First-principles data

When a (100)-oriented monoclinic Al₃Ga₂Mg₂ surface (C2/m) (9.5 Å film) is calculated with DFT (r2SCAN), the electronic density of states near the Fermi level (within about 0.2 eV) is 0.235 states/eV per atom. When Ag4Cu3 (I4mm) is calculated with hybrid DFT (HSE06), the electronic density of states near the Fermi level (within about 0.2 eV) is 0.235 states/eV per atom. When rhombohedral Nb₃Ta₄ (R3̄m) is calculated with r²SCAN+SOC, the electronic density of states near the Fermi level (within about 0.2 eV) is 1.312 states/eV per atom. When a (112̄0)-oriented hexagonal C₂GaTa₄Zn surface (P6̄m2) (4.6 Å film) is calculated with optB88-vdW (remark: doubtful), the electronic density of states near the Fermi level (within about 0.2 eV) is 0.551 states/eV per atom. We ran HISS on orthorhombic Co₄NiPt₃ (Immm) and found that its electronic density of states near the Fermi level (within about 0.2 eV) is 0.270 states/eV per atom, its near-EF spin polarization is -36.61 % and its largest single-site spin moment (m_max) is 2.423 μB. In the lab, Co (phase not stated) shows an ordered moment of 1.71 μB (for Co, net of 3d and 4s parts, neutron diffraction). We ran WC on Co (P6/mmm) and found that its electronic density of states near the Fermi level (within about 0.2 eV) is 0.729 states/eV per atom, its Fermi velocity averaged over the Fermi surface is 3.497 10⁵ m/s, its near-EF spin polarization is -50.17 % and its largest single-site spin moment (m_max) is 1.697 μB. When a (010)-oriented orthorhombic Cr₄Ni surface (Fmmm) (7.7 Å film) is calculated with DFT (r2SCAN), the electronic density of states near the Fermi level (within about 0.2 eV) is 1.070 states/eV per atom. When a (0001)-oriented rhombohedral AgPd₂Sc₄ surface (R3̄m) (7.4 Å film) is calculated with hybrid DFT (HSE06), the electronic density of states near the Fermi level (within about 0.2 eV) is 0.495 states/eV per atom. When the (10-10) surface of Sc2RhGa3 (P63/mmc) (4.5 Å film) is calculated with hybrid DFT (HSE06), the electronic density of states near the Fermi level (within about 0.2 eV) is 0.436 states/eV per atom. We ran MS-B86bl on a (0001)-oriented trigonal Mg₆PdRh₂ surface (P3̄m1) (16.9 Å film) and found that its electronic density of states near the Fermi level (within about 0.2 eV) is 0.318 states/eV per atom. When tetragonal C₂La₃Si₂ (I4/mmm) is calculated with vdW-DF3-opt1, the electronic density of states near the Fermi level (within about 0.2 eV) is 0.698 states/eV per atom. When rhombohedral Ni₃Si₄ (R3̄m) is calculated with hybrid DFT (HSE06), the electronic density of states near the Fermi level (within about 0.2 eV) is 0.245 states/eV per atom. When a (0001) film of MoRu₂ (about 13 Å thick, with Fe for the outermost Ru) is calculated with DFT-PBEsol, the electronic density of states near the Fermi level (within about 0.2 eV) is 1.416 states/eV per atom, the near-EF spin polarization is -47.80 % and the largest single-site spin moment (m_max) is 2.567 μB. When a (001) film of NiPd (about 9 Å thick ({311} on the underlying cubic axes), with Pt for the outermost Pd) is calculated with DFT-PBEsol, the electronic density of states near the Fermi level (within about 0.2 eV) is 1.510 states/eV per atom, the near-EF spin polarization is -60.58 % and the largest single-site spin moment (m_max) is 0.791 μB. We ran DFT (r2SCAN) on a (110)-oriented tetragonal CN₄Ti₅ surface (I4/mmm) (6.3 Å film) and found that its electronic density of states near the Fermi level (within about 0.2 eV) is 0.345 states/eV per atom. When a (101)-oriented tetragonal Ge₃Nb₄W surface (I4/mcm) (11.4 Å film) is calculated with vdW-DF2, the electronic density of states near the Fermi level (within about 0.2 eV) is 0.556 states/eV per atom. We ran hybrid DFT (HSE06) on a (110)-oriented tetragonal AgPd₂W surface (P4/mmm) (7.9 Å film) and found that its electronic density of states near the Fermi level (within about 0.2 eV) is 0.427 states/eV per atom. When tetragonal Nb₅Ru (P4/mmm) is calculated with hybrid DFT (HSE06), the electronic density of states near the Fermi level (within about 0.2 eV) is 0.641 states/eV per atom. When rhombohedral In₃Te₂ (R3̄m) is calculated with HISS, the electronic density of states near the Fermi level (within about 0.2 eV) is 0.259 states/eV per atom. We ran hybrid DFT (HSE06) on a (112̄0)-oriented trigonal CHf₂N₃Ta₂ surface (P3̄m1) (7.7 Å film) and found that its electronic density of states near the Fermi level (within about 0.2 eV) is 0.328 states/eV per atom. When the (11-20) surface of Pt2PdNi3 (P3m1) (8.0 Å film) is calculated with WC, the electronic density of states near the Fermi level (within about 0.2 eV) is 1.705 states/eV per atom, the near-EF spin polarization is -62.59 % and the largest single-site spin moment (m_max) is 0.954 μB. We ran optB88-vdW on the (11-20) surface of LaPtPdIn (P-6m2) (11.5 Å film) (remark: doubtful) and found that its electronic density of states near the Fermi level (within about 0.2 eV) is 0.499 states/eV per atom. We ran DFT (r2SCAN) on a (101̄0)-oriented rhombohedral AsBiLa₂ surface (R3̄m) (7.7 Å film) and found that its electronic density of states near the Fermi level (within about 0.2 eV) is 0.257 states/eV per atom. We ran DFT-PBEsol on a (112̄0)-oriented rhombohedral CCr₂N₃Ti₂ surface (R3̄m) (4.4 Å film) and found that its electronic density of states near the Fermi level (within about 0.2 eV) is 0.617 states/eV per atom, its near-EF spin polarization is -6.40 % and its largest single-site spin moment (m_max) is 0.743 μB. We ran optB86b-vdW on a (010)-oriented monoclinic IrO₄Sc surface (P2₁/c) (7.6 Å film) and found that its electronic density of states near the Fermi level (within about 0.2 eV) is 0.527 states/eV per atom. We ran DFT (LDA) on a (0001)-oriented rhombohedral Mo₂TaW₂ surface (R3̄m) (13.7 Å film) and found that its electronic density of states near the Fermi level (within about 0.2 eV) is 0.776 states/eV per atom. When trigonal C₂Hf₂NTa (P3m1) is calculated with OFR2, the electronic density of states near the Fermi level (within about 0.2 eV) is 0.261 states/eV per atom. When the (11-20) surface of Sr2CoCuP2 (P-6m2) (3.9 Å film) is calculated with DFT-PBEsol, the electronic density of states near the Fermi level (within about 0.2 eV) is 0.502 states/eV per atom, the near-EF spin polarization is -9.88 % and the largest single-site spin moment (m_max) is 0.952 μB. When a (010)-oriented orthorhombic La₂RhSn₄ surface (Amm2) (4.6 Å film) is calculated with DFT (r2SCAN), the electronic density of states near the Fermi level (within about 0.2 eV) is 0.580 states/eV per atom. When a (112̄0)-oriented hexagonal C₂SbSnZr₄ surface (P6̄m2) (8.4 Å film) is calculated with DFT-PBEsol, the electronic density of states near the Fermi level (within about 0.2 eV) is 0.491 states/eV per atom. When monoclinic Ca₂Fe₂Ge₂N (C2/m) is calculated with DFT (r2SCAN), the electronic density of states near the Fermi level (within about 0.2 eV) is 0.449 states/eV per atom. When a (001)-oriented cubic PPdSr surface (P2₁3) (9.5 Å film) is calculated with DFT (r2SCAN), the electronic density of states near the Fermi level (within about 0.2 eV) is 0.420 states/eV per atom.